Simulation summary

Q: What does r2SCAN on r2SCAN+rVV10 geometries give for a surface Y atom (bonded to 5 O; 1.1 Å below the surface's top heavy atom; one of 3 alike) of fluorinated (111) surface of cubic bixbyite Y$_2$O$_3$ with 3.1 bridging F atoms per nm²?
A: The net Bader charge of the yttrium atom in the ground state is 2.18 e and the atoms-in-molecules (AIM) charge on Y with the core vacancy present and its charge counted is 2.48 e.

Task: estimate the HSE06 result for an interstitial Ti atom in 4H-SiC (P6$_3$mc) (4H polytype, charge +2, spin 1, about C3v symmetry, nucleus: Ti with 6 C at 2.09 to 2.34 Å and 6 Si at 2.22 to 2.53 Å, part of the defect and with the most spin) (remark: not checked against measurements).
Answer: ⁴⁷Ti QCC 36.6 MHz and η 0.00

Task: estimate the HISS result for a stack of amorphous Y2O3 on amorphous SiO2 (interface 1) (remark: one small model of the interface; the same calculation in HSE06 missed its lab check).
Answer: valence band offset, VBM of amorphous Y$_2$O$_3$ minus VBM of amorphous SiO$_2$ 1.65 eV and conduction band edge offset between amorphous Y$_2$O$_3$ and amorphous SiO$_2$ (positive when the Y$_2$O$_3$ edge is lower) 1.01 eV

Task: estimate the r2SCAN+rVV10 result for the reaction O-WF5* + ZnEt2 → O-WEtF4* + ZnEtF (ligand swap with a co-reactant; following O-H* + WF6 → O-WF5* + HF; the grafted W is bonded to one O of the surface) on alpha-cristobalite SiO$_2$ (101) surface, single silanol coverage 4.9 /nm² (slab model with a 1.63 nm² lateral cell) (remark: not checked against measurements).
Answer: E$_{ads}$ before reaction (negative = bound) -0.75 eV, reaction energy ΔE, separated reactants → separated products 0.44 eV, reaction energy for the lowest-energy site found, between separated reactants and separated products 0.33 eV, ΔE$_{rxn}$ from the separated reactants to the adsorbed products, prior to desorption -1.29 eV and desorption energy of the gas-phase product 1.73 eV

Q: What does r2SCAN + SOC + Boltzmann transport with a constant mean free path give for cubic Laves phase LaAl$_2$ (relaxed using the r2SCAN functional) (remark: the same calculation in r2SCAN missed its lab check)?
A: The 295 K ordinary Hall coeff. (low field, − for electrons, + for holes) is 3.72 ×10⁻¹⁰ m³/C.

Q: What does harmonic transition-state theory on RPBE//rev-vdW-DF2 give for the reaction Si2H6* + Cl* → SiH3SiH2* + HCl* on Si-terminated C49-TiSi2(021) (axes a < c < b) (remark: DFT didn't follow the whole path)?
A: The log10 of the forward rate constant in s⁻¹ at 200 °C, per site at unit coverages is 4.6, the log10 of the forward rate constant in s⁻¹ at 300 °C, per site at unit coverages is 6.1, the log10 of the forward rate constant in s⁻¹ at 400 °C, per site at unit coverages is 7.1 and the common logarithm of the rate constant of the back reaction in s⁻¹ per site, at 300 °C and unit coverages is 9.5.

Task: estimate the PBE0-D3(BJ)//ωB97X-D3(BJ) result for the gas-phase dissociative electron attachment e⁻ + GaMe3(NH3) → GaMe2(NH3) + CH3⁻ (remark: not checked against measurements).
Answer: thermochemical threshold at 0 K 3.30 eV

Q: What does rev-vdW-DF2 give for atomic Al adsorbed on Al/Ir-terminated IrAl(110) (slab area 1.02 × 10⁻¹⁴ cm² per cell) (remark: lies above a mixture of thinner and denser layers in rev-vdW-DF2)?
A: The work function at a coverage of 5.9 per nm² is 4.51 eV, the q$_{Bader}$ per adsorbate (average, 5.9 nm⁻²) is 0.91 e, the work function at a coverage of 7.8 per nm² is 4.51 eV and the q$_{Bader}$ per adsorbate (average, 7.8 nm⁻²) is 0.69 e.

Q: What does r²SCAN give for an In atom (bonded to 6 O; to 5 O without the defect; 3.06 Å from the defect) at interstitial H (charge -1; as a hydroxyl; nearest metals Ga at 2.3 Å, Ga at 2.5 Å, In at 2.7 Å, Ga at 2.9 Å and In at 3.1 Å) in indium gallium oxide (amorphous, 1 In per 2 Ga) (remark: such values missed their lab check, which had only other elements; a learned potential made the glass; metals trap two of the electrons, and in HSE06 such forms are almost never as stable as charge +1; the sign means little, as η is near 1)?
A: The QCC C_Q for In-115 is 224 MHz and the quadrupole asymmetry parameter η is 0.98.

Q: What does CCSD(T)//ωB97X-D3(BJ) give for the gas-phase dissociative ionization e⁻ + Zn(SiH3)2 → Zn(SiH3) + SiH3⁺ + 2 e⁻ (remark: not checked against measurements)?
A: The thermochemical threshold at 0 K is 10.99 eV.

Task: estimate the RPBE result for a single Ru adatom on the Nb(110) surface (remark: the same calculation in r2SCAN+rVV10 missed its lab check on metal adatoms).
Answer: atomic adsorption energy with respect to the isolated atom (negative means binding) -5.822 eV

Q: What does PBEsol give for diffusion of the pair of substitutional Ge and a vacancy on Si sites along the Σ5 (210)[001] symmetric tilt grain boundary in diamond-cubic Si (q = 0) (remark: not checked against measurements)?
A: The segregation energy relative to the same defect in bulk Si (negative = favorable) is -1.56 eV.

Q: What does transition-state theory on RPBE-D3(0) on r2SCAN+rVV10 geometries give for one NH3 molecule on free-standing graphene with a six-atom hole (one ring) whose 6 rim atoms are replaced by O (remark: not checked against measurements; rough, by a factor of ten or more; no tunnelling)?
A: The base-10 logarithm of the membrane-crossing rate per opening in s⁻¹ from the gas phase at 1 bar and 25 °C is -3.1 and the base-10 logarithm of the membrane-crossing rate per opening in s⁻¹ from the gas phase at 1 bar and 400 °C is 1.7.

Task: estimate the RPBE//rev-vdW-DF2 result for the NiCl$_2$* → NiCl* + Cl* step on the Ni-terminated δ-Ni$_2$Si(100) slab (axes b < a < c) (remark: this method puts whole depositions too far uphill).
Answer: Δ$_r$E for separately adsorbed species -0.12 eV

Q: What does scalar-relativistic r2SCAN give for an isolated pair of neutral In atoms (lowest electronic state found, spin-unrestricted)?
A: The mean-square total spin ⟨S²⟩ at a distance of 2.4 Å is 2.01 and the mean-square total spin ⟨S²⟩ at a distance of 2.6 Å is 2.01.

Q: What does r²SCAN give for Mo self-diffusion along the Σ11 (332)[1-10] symmetric tilt grain boundary in bcc Mo (remark: this method missed its lab check)?
A: The diffusion barrier of the Mo vacancy along [1$\bar{1}$0] is 1.33 eV, the diffusion barrier of the Mo vacancy along [11$\bar{3}$] is 0.95 eV, the activation energy for Mo self-interstitial migration along [1$\bar{1}$0] is 0.72 eV and the activation energy for Mo self-interstitial migration along [11$\bar{3}$] is 0.49 eV.